Simulation summary

Crystal, Space group, System, experiment, Theory, Remark, Result
Pd2AgLi3H4, Amm2, -, -, r²SCAN, -, ρ 5.592 g cm⁻³; average nearest-neighbor distance 1.809 Å; lattice constant b 4.425 Å; c 10.53 Å; average Li nearest-neighbor distance 2.038 Å; average Ag nearest-neighbor distance 1.873 Å
VCrCl6, -, sheet, -, GGA-PBEsol, -, unit cell dimension a 5.982 Å; average nearest-neighbor distance 2.329 Å; thickness d from the bottommost to the topmost atom 2.665 Å; average distance d_avg from Cl to the 2 nearest atoms 2.338 Å
Mo3WN4, P-6m2, "neutral missing molybdenum atom (site 2 of 2), 32-atom simulation cell", -, r²SCAN, -, mean outward relaxation of the nearest neighbours around the defect 0.000 Å; largest displacement magnitude among host-lattice atoms 0.103 Å
Zr3CN2, Immm, -, -, PET-OMat-S (machine-learned potential), -, cell volume per atom 12 Å^3/atom
epsilon-CoSi, -, "(001) surface, d_slab = 6.6 Å", CoSi (P213): work function = 4.87 eV (polycrystal), WC, -, electron work function 4.5 eV
ferroelectric LiNbO3, R3c, "(11-20) surface, 5.2 Å film", "bulk LiNbO3 (R3c): smallest direct gap = 3.8 eV (single crystal, optical absorption)", HSE06@PBE, -, calculated smallest valence-to-conduction band gap at the same k-point 5.467 eV
In3Al2BN6, P31m, -, -, PET-OMAD-S (machine-learned potential), -, bulk modulus B_0 169 GPa
marcasite LiO2, Pnnm, "N substituting for O, 1 in 16", -, GGA-PBE, -, unit cell dimension a 3.939 Å; lattice constant b 5.385 Å; c 2.834 Å; average nearest-neighbor distance at the doped site 1.211 Å; volume change per atom 12.31 %
Ga6AsN5, P31m, "silicon on the gallium site (site 2 of 3), 1 of 18 replaced", -, DFT-LDA, -, calculated largest eigenvalue gap in the neighborhood of the Fermi level 0.816 eV; calculated HOMO-LUMO gap 0.000 eV
herzenbergite (SnS), -, "two-dimensional crystal, 1L", "SnS (Pnma): ionisation energy = 4.71 eV (single crystal, 300 K, XPS)", HSE06@PBE, -, ionization energy 4.9 eV
AlGa2B3N6, Cm, -, -, GGA-PBEsol, -, ρ 4.644 g cm⁻³; average nearest-neighbor distance 1.645 Å; unit cell dimension a 4.966 Å; lattice constant b 8.600 Å; c 5.017 Å; conventional unit cell angle β 109.3 deg
AlIn2PAs2, Cm, "(010) surface, d_slab = 6.2 Å", -, HSE06@PBE, -, calculated bandgap 1.1 eV
K2O6BrCl, R3m, "neutral missing potassium atom (site 1 of 2), 70-atom simulation cell", -, r²SCAN, -, mean outward relaxation of the nearest neighbours around the defect 0.257 Å; largest displacement magnitude among host-lattice atoms 0.490 Å
Sn2GeSi5, Amm2, -, -, HSE, -, calculated largest eigenvalue gap in the neighborhood of the Fermi level 0.612 eV; calculated HOMO-LUMO gap 0.612 eV
GaIn3P4, Cm, -, -, r²SCAN, -, electron band mass 0.11 m_e
diamond-cubic Ge, Fd-3m, "(001) surface, H-passivated thin film, t = 4.3 Å", -, PBE0@PBE, -, ionization energy 6.2 eV
BiPb, -, "(001)-oriented slab, around 13 Å in thickness", -, GGA-PBE, -, DOS within ~0.2 eV of E_F 0.571 states/eV per atom
Sn3SeTe2, P-3m1, "nitrogen on the selenium site, 1 of 4 replaced", -, r²SCAN, doubtful, substitution energy E_sub 2.2 eV
MnBi2Te4, R-3m, "neutral Mn vacancy, 28-atom cell, from the pure elements", -, PBE+D3(BJ), -, defect formation energy 0.5 eV
CuLaOS, P4/nmm, "(100) surface, d_slab = 3.9 Å", -, DFT-LDA, -, ionization energy 4.5 eV
WNbSi4, -, "(100)-oriented slab, ~8 Å thick ({001} of the parent tetragonal lattice)", -, GGA-PBEsol, -, unit cell dimension a 3.230 Å; lattice constant b 6.469 Å; average nearest-neighbor distance 2.549 Å; thickness d from the bottommost to the topmost atom 6.388 Å
Pt2GeSi, P21/m, "(010) surface, d_slab = 5.5 Å", -, GGA-PBEsol, -, average nearest-neighbor distance 2.402 Å; slab thickness d between the centres of the outermost atoms 3.844 Å; minimum nearest-neighbour distance 2.353 Å
C40 NbSi2, P6222, "(0001) surface, d_slab = 8.8 Å", -, PET-MAD-S 1.6 (machine-learned potential), -, E_surf 2.3 J/m2
Pb3S2Se, P-3m1, "Sb substituting for Pb (next to 3 S and 3 Se), 8.33% Sb", -, WC, -, calculated largest eigenvalue gap in the neighborhood of the Fermi level 0.289 eV; calculated HOMO-LUMO gap 0.000 eV